DFT results

compound  symmetry  case  theory  remark  result
FeAl2  Fddd  -  r2SCAN meta-GGA  -  atomic volume 12.5 Å3/atom
Ba2YO3F  P4/nmm  -  SevenNet-l3i5+D3(BJ) (machine-learned potential)  without LO-TO splitting  highest Γ-point phonon frequency 571 cm^-1
monoclinic Mg$_{2}$CdRbCsO$_{4}$  Cm  -  DD-RSH-CAM  -  computed minimum direct band gap 4.641 eV
trigonal Cu$_{3}$Te$_{2}$  P$\bar{3}$m1  lattice fixed to that of Ag$_{3}$Te$_{2}$  HISS  -  computed energy gap 0.00 eV
hexagonal SnPdZr  P6$_{3}$mc  -  r2SCAN meta-GGA  -  density of electronic states g(E) within roughly 0.2 eV on either side of the Fermi level 0.254 states/eV per atom; relative energy vs. the F$\bar{4}$3m polymorph 81.08 meV per atom
orthorhombic Al$_{2}$Te$_{5}$  Cmc2$_{1}$  -  r2SCAN+D3(BJ)  -  heat of formation -0.38 eV/atom
tetragonal Ba$_{4}$Ge$_{3}$O$_{10}$  I4/mmm  lattice fixed to that of Ba$_{4}$Sn$_{3}$O$_{10}$  HSE06 hybrid DFT  -  computed minimum direct band gap 1.505 eV
rhombohedral Al$_{2}$In$_{3}$PSb$_{4}$  R3m  (0001) biaxial strain, ε$_{∥}$ = +3%, ε$_{⊥}$ = 0  HSE06 hybrid DFT  -  computed minimum direct band gap 0.162 eV
tetragonal Ni$_{2}$PdCuGe$_{2}$  P4mm  -  MACE-MPA-0 (machine-learned potential)  without LO-TO splitting  highest Γ-point phonon frequency 255 cm^-1
monoclinic Tl$_{2}$YLaS$_{4}$  P2/m  -  r2SCAN meta-GGA  -  mean electronic dielectric constant ε$_{∞}$ 6.397; orientationally averaged refractive index in the long-wavelength limit 2.529
Cr2NiPtN  P4/mmm  -  BEEF-vdW  doubtful: the cell and its end members may not have kept one structure  ΔE$_{mix}$ vs. Pm$\bar{3}$m Ni$_{3}$PtN and Pm$\bar{3}$m Cr$_{3}$PtN -33.89 meV per atom
trigonal SnTiS$_{2}$Se$_{2}$  P$\bar{3}$m1  -  r2SCAN+D3(BJ)  doubtful: the gap is so narrow that the bands may be inverted  hole conductivity effective mass (directional harmonic mean) 0.511 m_0
cubic TlLiCs$_{2}$Cl$_{6}$  Fm$\bar{3}$m  -  HSE06 hybrid DFT  -  computed minimum direct band gap 2.968 eV
Na2GeMoN4  I-4  -1.6% uniaxial strain along [001]  r2SCAN meta-GGA  -  mean lateral strain ε$_{lat}$ 0.564 %
tetragonal AgLaMg$_{4}$  P4/mmm  -  r2SCAN meta-GGA  -  atomic volume 23.6 Å3/atom
orthorhombic AlGa$_{2}$PSb$_{2}$  Imm2  -  GGA-PBEsol  -  heat of formation -0.21 eV/atom